DFT results

monoclinic HfO2 (space group P21/c), Sn on Hf's site next to a vacancy of O, in its lowest form at each charge
functional: DFT (r2SCAN)
remark: the supercell may bias an open shell's anisotropy; not checked against measurements
strain derivative of the defect formation energy, dE_f/dε, for biaxial tension in the (001) plane, q = -1, EF at the VBM: -90 meV/%
rate of change of formation energy with axial tensile strain, stress applied along [100] only, charge -1, electron chemical potential at the valence band maximum: -58 meV/%